perovskite YTiO3, neutral O vacancy, oxygen chemical potential at its upper limit
functional: HSE06
formation energy E_f: 6.3 eV

Zn2HfO4 [P4122], neutral Zn vacancy, Zn-rich
functional: r2SCAN
formation energy E_f: 5.4 eV